Calculated properties

r2SCAN+rVV10 run on unsupported 10-cation-layer (111) slab cleaved from ferroelectric o-ZrO2 (Pca21), polar axis [001], positive face: F⁻ added, negative face: O → F, 1 each per 46 Å² (remark: not checked against measurements) finished: cation layer 2–3 spacing change vs. bulk (layer 1 at the positive polar face) = -0.3 %, cation layer 4–5 spacing change vs. bulk (layer 1 at the positive polar face) = -0.1 %, cation layer 5–6 spacing change vs. bulk (layer 1 at the positive polar face) = -0.1 %